Simulation summary

At the r²SCAN+rVV10 level, the reaction Ni(CO)4 → Ni(CO)3* + CO* (dissociative adsorption) on clean Ru(0001) (surface supercell of 1.01 nm²) (remark: other bonds change too) shows a Bader charge of the reacting Ru atom at the transition state of 0.07 e, a Bader charge of the reacting Ni atom at the transition state of 0.46 e and a Bader charge of the reacting C atom at the transition state of 0.80 e.